LiIr3 (space group Imm2) was studied in TASK (remark: not checked against measurements), where its total Fermi surface area, summed over both spins equals 39.6 Å⁻², its average Fermi velocity equals 6.67 ×10⁵ m/s and its density of states at the Fermi level equals 0.583 states/(eV atom).

Ni2AuSn4 (space group R-3m) was studied in HSE06 (remark: not checked against measurements), where its total Fermi surface area, summed over both spins equals 24.1 Å⁻², its average Fermi velocity equals 10.8 ×10⁵ m/s and its density of states at the Fermi level equals 0.303 states/(eV atom).

Within TASK, CaAu2 (space group Imma) (remark: not checked against measurements) is found to have a total Fermi surface area, summed over both spins of 18.8 Å⁻², an average Fermi velocity of 9.88 ×10⁵ m/s and a density of states at the Fermi level of 0.276 states/(eV atom).

Within PBEsol, Pd3Be (space group Cmcm) (remark: not checked against measurements) is found to have a total Fermi surface area, summed over both spins of 25.8 Å⁻², an average Fermi velocity of 6.24 ×10⁵ m/s and a density of states at the Fermi level of 0.352 states/(eV atom).